First-principles data

Crystal, Case, Functional, Result
transition state for the protolysis reaction PtCl₂(CO)₂ + CH₃CH(CH₃)OH → Pt(CH₃CH(CH₃)O)Cl(CO)₂ + HCl in the gas phase, "singlet path, step 2 of 2", ωB97X-D3(BJ), magnitude of the imaginary wavenumber 23 cm-1; sum of Hirshfeld atomic charges Σq over the fragment from reactant 1 0.10 e
transition state of the gas-phase reaction Hf(CH3)2Cp2 + Si(OH)(OSiH3)3 → Hf(OSi(OSiH3)3)(CH3)Cp2 + CH4, singlet path; second reactant: a molecular model of a lone silanol; surface modeled: silica, ωB97X-D3(BJ), magnitude of the imaginary wavenumber 296 cm-1; length of the additional Hf-H bond between the two reactants 2.25 Å; Mayer bond order (MBO) of the additional Hf–H bond linking the reactants 0.14; sum of Hirshfeld atomic charges Σq over the fragment from reactant 1 0.04 e
transition state for gas-phase ligand exchange between Rh(CH₂CHCH₂)(CO)₂ and Si₂H₆ to give RhH(CO)₂ and CH₂CHCH₂SiH₂SiH₃, "singlet path, step 1 of 2", ωB97X-D3(BJ), magnitude of the imaginary wavenumber 44 cm-1; length of the additional Rh-Si bond between the two reactants 2.53 Å; Mayer bond order (MBO) of the additional Rh–Si bond linking the reactants 0.47; sum of Hirshfeld atomic charges Σq over the fragment from reactant 1 0.14 e
the transition state of the gas-phase reaction MoO2Br2 + Si(OH)(OSiH3)3 → MoO2(OH)Br + SiBr(OSiH3)3, singlet path; second reactant: a molecular model of a lone silanol; surface modeled: silica, ωB97X-D3(BJ), magnitude of the imaginary wavenumber 93 cm-1; sum of Hirshfeld atomic charges Σq over the fragment from reactant 1 0.09 e
transition state for gas-phase ligand exchange between PtCl₂(CO)₂ and AlI₃ to give PtClI(CO)₂ and AlClI₂, singlet path, ωB97X-D3(BJ), magnitude of the imaginary wavenumber 69 cm-1; sum of Hirshfeld atomic charges Σq over the fragment from reactant 1 0.23 e
the transition state of the gas-phase oxidative addition Pt(CH2CHCH2)2 + H2 → PtH2(CH2CHCH2)2, singlet path, ωB97X-D3(BJ), magnitude of the imaginary wavenumber 599 cm-1; sum of Hirshfeld atomic charges Σq over the fragment from reactant 1 0.04 e
transition state of the gas-phase abstraction Ru(cymene)(chd) + H → Ru(cyclo[C(CH(CH3)2)CHCHC(CH2)CHCH])(chd) + H2, "doublet path; chd: 1,3-cyclohexadiene, cymene: p-cymene", ωB97X-D3(BJ), magnitude of the imaginary wavenumber 1512 cm-1; sum of Hirshfeld atomic charges Σq over the fragment from reactant 1 0.04 e; net spin population on the first reactant fragment 0.54
transition state of the gas-phase oxidative addition RhCp + H2O → RhHCp(OH), singlet path, ωB97X-D3(BJ), magnitude of the imaginary wavenumber 1203 cm-1; sum of Hirshfeld atomic charges Σq over the fragment from reactant 1 0.17 e
transition state of the gas-phase reaction Hf(CH3O)3Cp + cyclo[OSiH2OSiH2OSiH2] → Hf(OSiH2OSiH2OSiH2OCH3)(CH3O)2Cp, singlet path; second reactant: a molecular model of a siloxane ring of three Si; surface modeled: silica, ωB97X-D3(BJ), magnitude of the imaginary wavenumber 117 cm-1; sum of Hirshfeld atomic charges Σq over the fragment from reactant 1 0.20 e
transition state of the gas-phase reaction Si(CH3)3(N(CH3)2) + cyclo[OSiH2OSiH2OSiH2] → Si(CH3)3(OSiH2OSiH2OSiH2N(CH3)2), singlet path; second reactant: a molecular model of a siloxane ring of three Si; surface modeled: silica, ωB97X-D3(BJ), magnitude of the imaginary wavenumber 126 cm-1; sum of Hirshfeld atomic charges Σq over the fragment from reactant 1 0.19 e
the transition state of the gas-phase abstraction Ga(C2H5)3 + H → Ga(C2H4)(C2H5)2 + H2, doublet path, ωB97X-D3(BJ), magnitude of the imaginary wavenumber 803 cm-1; length of the additional Ga-H bond between the two reactants 2.08 Å; Mayer bond order (MBO) of the additional Ga–H bond linking the reactants 0.27; sum of Hirshfeld atomic charges Σq over the fragment from reactant 1 0.01 e; net spin population on the first reactant fragment 0.68
transition state of the gas-phase ligand exchange Al(CH3CH(CH3)O)(CH3)2 + SiH2Cl2 → Al(CH3CH(CH3)O)(CH3)Cl + SiH2ClCH3, singlet path, ωB97X-D3(BJ), magnitude of the imaginary wavenumber 162 cm-1; length of the additional Al-Si bond between the two reactants 2.83 Å; Mayer bond order (MBO) of the additional Al–Si bond linking the reactants 0.15; sum of Hirshfeld atomic charges Σq over the fragment from reactant 1 0.09 e